Computed values

DFT (PBE) run on rhombohedral Sn2PtPd3Tm2 in R3m, No. 160 finished: enthalpy of formation = -0.9 eV/atom
r2SCAN+rVV10 run on orthorhombic Nb2PdS5 in Cmcm, No. 63 finished: enthalpy of formation = -0.9 eV/atom
r2SCAN meta-GGA run on tetragonal RbO4 in I422, No. 97 finished: enthalpy of formation = -0.4 eV/atom
r2SCAN+D3 run on hexagonal EuTe in P63/mmc, No. 194 finished: enthalpy of formation = -1.8 eV/atom; vs experiment: EuTe (Fm-3m): formation enthalpy -389.9 kJ/mol
DFT (PBE) run on perovskite ErLaO3 finished: enthalpy of formation = -3.5 eV/atom
r2SCAN+rVV10 run on trigonal TiOF2 in P3121, No. 152 finished: enthalpy of formation = -3.6 eV/atom
r2SCAN meta-GGA run on tetragonal Sn2AuLi2 in I41/amd, No. 141 finished: enthalpy of formation = -0.5 eV/atom
r2SCAN meta-GGA run on orthorhombic Cu4LaBaO8 in Cmmm, No. 65 finished: enthalpy of formation = -1.6 eV/atom